Formula  Space group  System  Theory  Remark  Result
ThCr2Si2-type ScCo₂Si₂  -  (111) top surface, current in that plane and perpendicular to [1-10], single crystal with fully diffuse surfaces  r2SCAN + a Boltzmann size-effect model  not checked against measurements; its bulk resistivity comes from a calculation that missed its lab check  resistivity at 295 K for a film thickness of 5 nm 18.5 μΩ·cm; resistivity at 295 K for a film thickness of 10 nm 14.2 μΩ·cm; resistivity at 295 K for a film thickness of 20 nm 11.9 μΩ·cm
reaction Ti(NH2)(Cp)* → Ti(NH2)* + (Cp)* on N/Ti-terminated TiN(100)  -  -  r2SCAN+rVV10//rev-vdW-DF2  this method puts whole depositions too far uphill  reaction energy with each species adsorbed separately 1.98 eV
bixbyite In₂O₃  Ia3̄, No. 206  In vacancy, charge +2, spin 3/2, on the In site with 6 O at a mean 2.19 Å, about C2 symmetry, nucleus: In with 6 O at 2.15 to 2.24 Å, 4.79 Å from the atom with the most spin  r2SCAN on HSE06 geometries  a lower, rearranged state exists; the state is in doubt; the ground state is unsure; the sign means little, as η is near 1  NQCC of ¹¹⁵In -77.4 MHz
SrNiSn₃  I4mm, No. 107  r2SCAN structure  HSE06 hybrid DFT  -  ρ₀λ product along a (constant mean free path approximation) 18.0 ×10⁻¹⁶ Ω m²; ρ₀λ product along c (constant mean free path approximation) 23.8 ×10⁻¹⁶ Ω m²; resistivity times electron mean free path (same λ for all states, from the directional mean of the conductivity) 19.6 ×10⁻¹⁶ Ω m²